[DFT-r2SCAN] C diffusion along the coincidence interface of Ir(111) with TiN(001), 16:11 lattice match, 4.3° rotation, strains of 3.6% and 0.3% in TiN (remark: this method missed its lab check; an idealized interface): activation energy for migration of interstitial C along [-101] = 2.21 eV, activation energy for migration of interstitial C along [1-21] = 2.21 eV